At the rev-vdW-DF2//r²SCAN+rVV10 level, the reaction Ga-O-H* + SiCl4 → Ga-O-SiCl3* + HCl (next cycle's ligand exchange; following O-H* + GaMe3 → O-GaMe2* + CH4 and then O-GaMe2* + H2O → O-GaMe(OH)* + CH4 and then O-GaMe(OH)* + H2O → O-Ga(OH)2* + CH4; the grafted Ga is bonded to one O and one OH of the surface) on (101)-oriented alpha-cristobalite SiO2 with a silanol number of 4.9 OH/nm2 (all single silanols) (1.63 nm² supercell) (remark: r2SCAN+rVV10 missed its lab check on barriers; a lower path may exist; the saddle covers only part of the step; the starting surface has a lower form) shows a barrier height ΔE‡ referenced to the adsorbed reactant state of 0.42 eV, a barrier height measured from the separated reactants of -0.04 eV, a ΔE‡_rev (adsorbed products → TS) of 0.85 eV and a maximum rise in energy from any state to a later one on the full reaction and desorption profile of 0.42 eV.